| crystal | symmetry | system | functional | remark | result | experiment |
|---|---|---|---|---|---|---|
| potassium indium chloride KInCl3 | R-3 | - | HSE06 | - | enthalpy of formation -1.5 eV atom⁻¹ | - |
| bixbyite In2O3 | - | Ti_In defect (site 1 of 2), site fraction 1/16 | r²SCAN | - | theoretical width of the largest electronic gap close to E_F 1.818 eV; theoretical E_gap (HOMO-LUMO) 0.000 eV | undoped In2O3 (Ia-3): band gap = 2.8 eV (indirect) |
| magnesium yttrium platinum silicide Mg3Y3PtSi2 | P31m | Zn_Si defect, site fraction 1/12 | HSE06 | - | substitutional energy 1.7 eV | - |
| La2Pd2Si3Ge | Amm2 | - | r²SCAN | - | theoretical bandgap 0.0 eV | - |
| TiMo2TaSi4 | Pmm2 | neutral Si vacancy (next to 4 Mo, 6 Si, 1 Ta and 1 Ti), 32-atom cell, from the pure elements | PBEsol | - | defect formation enthalpy ΔH_f 2.6 eV | - |
| Sb2AsS2 | - | neutral V_As defect in a sheet, pure-element reservoirs, 30-atom supercell | MACE-MPA-0 (machine-learned potential) | - | defect formation enthalpy ΔH_f 1.1 eV | - |
| calcium vanadium oxide CaV2O6 | C2/c | (001)-oriented surface, 11.1 Å thick | HSE06 | - | theoretical minimum direct band gap 4.266 eV | - |
| manganese iron germanide MnFe4Ge3 | Im-3m | - | PBEsol | - | density 9.140 g/cm3; avg. NN distance r_NN 2.446 Å; cell length a 5.649 Å; average distance from Mn to its 8 nearest neighbors 2.446 Å; average distance from Fe to its 8 nearest neighbors 2.446 Å | - |
| In6PAs5 | R3 | O substituting for As (site 2 of 3), 1 in 20 | r2SCAN+D3(BJ) | doubtful | net spin magnetic moment per cell 0.500 μ_B; largest local magnetic moment (spin contribution) 0.016 μ_B | - |
| AuLaBaTe₃ | P2₁/m, monoclinic | neutral gold-on-tellurium antisite (next to 1 Au), 24-atom host supercell, chemical potentials taken from the elemental phases | r²SCAN | doubtful: it includes the strain energy of another functional's geometry | defect formation enthalpy ΔH_f 2.3 eV | - |
| AgZnGa | P3m1 | (11-20) surface, 8.8 Å film | OFR2 | - | work function 4.2 eV | - |
| strontium gold phosphide SrAuP | Pmmm | Te_P defect, 12.5% Te-doped | r²SCAN | - | cell length a 4.376 Å; cell parameter along the b axis 4.370 Å; unit cell dimension c 7.564 Å; average distance from the dopant site to its 3 nearest neighbors 2.764 Å; volumetric strain based on volume per atom 3.476 % | - |
| manganese carbide Mn4C | Pm-3m | - | r²SCAN | - | cell volume per atom 12 A^3/atom | - |
| SnAl4SiTe2 | I-4 | - | SevenNet-0 (machine-learned potential) | - | polycrystalline transverse sound velocity 2.046 km/s; Θ_D (elastic) 222.4 K | - |
| InAl4P4Sb | R3m | neutral In-on-Al antisite (site 4 of 4), 40-atom cell | HSE06 | - | theoretical width of the largest electronic gap close to E_F 0.963 eV; theoretical E_gap (HOMO-LUMO) 0.963 eV | - |
| NbWTi2O8 | Cmm2 | neutral Nb-on-Ti antisite (site 2 of 2), 24-atom cell, from the pure elements | HSE06 | doubtful: it includes the strain energy of another functional's geometry | defect formation enthalpy ΔH_f 1.5 eV | - |
| HfSeH2 | R3m | neutral V_H defect (site 2 of 2), periodic cell with 32 atoms | N12 | doubtful | net spin magnetic moment per cell 0.244 μ_B; largest local magnetic moment (spin contribution) 0.033 μ_B | - |
| MgGeSbAs | I2_12_12_1 | - | r²SCAN | - | enthalpy of formation -0.2 eV atom⁻¹ | - |
| rhombohedral InSe | - | Hf_In defect (site 2 of 2), site fraction 1/14 | r2SCAN+D3(BJ) | - | cell length a 4.059 Å; unit cell dimension c 24.55 Å; average distance from the dopant site to its 4 nearest neighbors 2.619 Å; volumetric strain based on volume per atom -1.235 % | - |
| ScPd2In7 intermetallic | I4/mmm | (100)-oriented surface, 6.8 Å thick | PBEsol | - | work function 4.3 eV | - |
| ZrBrCl | P21/m | sheet, 1 layer | r2SCAN+D3(BJ)-ATM | - | hole eff. mass (directional harmonic avg.) 0.986 m_0 | - |
| Sr2PdCu4Sb3 | P-4m2 | neutral Pd-on-Cu antisite (site 2 of 3), 30-atom cell | r²SCAN | - | electronic density of states near the Fermi level (within about 0.4 eV) 0.312 states/eV per atom | - |
| In4Se3S2 | C2/m | - | optB86b-vdW | doubtful: it includes the strain energy of another functional's geometry | enthalpy of formation -0.5 eV atom⁻¹ | - |
| MgMnAu2 | Fm-3m | (110) surface, 9.0 Å film | HSE06 | - | theoretical bandgap 0.0 eV | - |